Simulation summary

| Compound | Space group | Case | Functional | Remark | Result | measured |
|---|---|---|---|---|---|---|
| zinc-blende InP | F-43m | Mg on In's site next to a vacancy of P | HSE06 hybrid DFT | - | metastable (+2/+1) defect level above the top of the valence band 0.71 eV; metastable (+2/+1) defect level below the bottom of the conduction band 0.64 eV; metastable (+1/0) defect level above the top of the valence band 0.29 eV; metastable (+1/0) defect level below the bottom of the conduction band 1.06 eV | - |
| CsCl-type AlNi | - | isolated Mo solute atom | r2SCAN meta-GGA | it replaces Ni; with a chemical potential of -0.83 eV for the replaced atom | solution energy relative to the elemental solute 1.19 eV | - |
| beta-CuI(10-10) | P-3m1, No. 164 | outermost layer CuI, subsurface CuI, from the bulk band edges | r2SCAN+rVV10 | - | ionization potential (IP) 5.39 eV | CuI (F-43m): ionisation energy 6 eV (photoemission threshold) |
| α-quartz GeO2 | P3121 | P on Ge's site next to a vacancy of O | r2SCAN meta-GGA | - | binding energy (P_Ge[+1] + V_O[0] → (P_Ge-V_O)[+1], positive = bound) -1.02 eV | - |
| zincblende CdTe | - | Au_i migration, +1 charge state | r2SCAN meta-GGA | this method missed its lab check | 3D migration barrier 0.49 eV | - |
| BiLa2(101) | I4/mmm, No. 139 | outermost layer a half-occupied layer of La, subsurface La and Bi | r2SCAN+rVV10 | - | surface energy γ 1.03 J m⁻² | - |
| B2CNi2Tm(112) | I4/mmm, No. 139 | outermost layer B, subsurface TmNi2C | r2SCAN meta-GGA | - | half the trace of the surface stress tensor (tensile positive) 2.0 N/m | - |
| ordered Ga0.5Al0.5Sb | P-4m2, No. 115 | Sb-site vacancy | r2SCAN+rVV10 with HSE06 band edges | - | number of unpaired electrons (q = +1) 0.00; number of unpaired electrons (q = 0) 1; number of unpaired electrons (q = -1) 0.00; number of unpaired electrons (q = -2) 1; number of unpaired electrons (q = -3) 0.00 | - |
| 2H-AgAlO2(10-10) | - | outermost layer AgO2, subsurface 2 Al | r2SCAN meta-GGA | - | outward relaxation of surface Ag atoms relative to the slab center 0.13 Å; outward relaxation of surface O atoms relative to the slab center -0.05 Å | - |
| AgAl3As2Te2 | P-4m2, No. 115 | As-on-Te antisite | r2SCAN+rVV10 with HSE06 band edges | - | number of unpaired electrons (q = 0) 1; number of unpaired electrons (q = -1) 0.00 | - |
| Y3Co2 | Pnnm | (110) surface, ending in Y over Y | r2SCAN meta-GGA | - | work function Φ 2.79 eV | - |
| pekovite (B2O8Si2Sr) | - | (001) slab, outermost layer 2 O, subsurface SrB2O | r2SCAN meta-GGA | - | filled surface-state level above E_v 0.79 eV; depth of empty surface states below the conduction band minimum 0.15 eV; half the trace of the surface stress tensor (tensile positive) -0.2 N/m | - |
| ordered Hg0.4Cd0.4Zn0.2Te | I-4m2, No. 119 | neutral Zn-site vacancy, Zn-rich | r2SCAN+rVV10 | - | formation energy without structural relaxation 2.56 eV; total magnetic moment change ΔM 0.0 Bohr magnetons | - |
| HgRbSbSe3(111) | P2_1/c, No. 14 | outermost layer RbHgSe, subsurface Se, from the bulk band edges | HSE06 hybrid DFT | - | E_vac − E_CBM 3.34 eV | - |
| Ba2CrO5(100) | C2/m, No. 12 | outermost layer O, subsurface Cr | r2SCAN meta-GGA | - | outward relaxation of surface O atoms relative to the slab center -0.15 Å | - |
| HfIrMnZr | F-43m, No. 216 | neutral Zr-site vacancy, Zr-rich | r2SCAN meta-GGA | ends as Mn on Zr's site beside a vacancy of Mn | energy of formation 1.08 eV | - |
| Cr2P5O16 | P2/c | (001) surface, ending in O over O and P, from the bulk band edges | HSE06 hybrid DFT | - | ionization potential (IP) 9.05 eV | - |
| Ag3PO4 | C2/c | (001) surface, ending in half a plane of Ag over Ag and O, from the bulk band edges | HSE06 hybrid DFT | - | E_vac − E_CBM 4.31 eV | - |
| O6RhSr2Ta | I4/m, No. 87 | O interstitial | HSE06 hybrid DFT | further charges may be stable | (0/−2) defect level above the top of the valence band 1.82 eV; (0/−2) defect level below the bottom of the conduction band 1.20 eV | - |
| HgTb | Pm-3m, No. 221 | neutral Hg-site vacancy, Hg-rich | r2SCAN meta-GGA | - | formation energy without structural relaxation 1.83 eV | - |
| Al2Mo3O12 | Pbcn, No. 60 | Mo-on-Al antisite | HSE06 hybrid DFT | - | (0/−1) defect level above the top of the valence band 5.12 eV; (0/−1) defect level below the bottom of the conduction band 0.16 eV | - |
| FeRh2Se4(20-1) | C2/m, No. 12 | outermost layer Se, subsurface Rh, Se and Fe | r2SCAN meta-GGA | - | local magnetic moment of the topmost Fe atoms 3.24 Bohr magnetons | - |
| tetragonal Ni3P | - | neutral P-site vacancy, P-rich | r2SCAN meta-GGA | - | energy of formation 3.11 eV | - |
| GaHo3S6(010) | Cmc2_1, No. 36 | outermost layer 2 S, subsurface S | r2SCAN meta-GGA | - | outward relaxation of surface S atoms relative to the slab center 0.23 Å | - |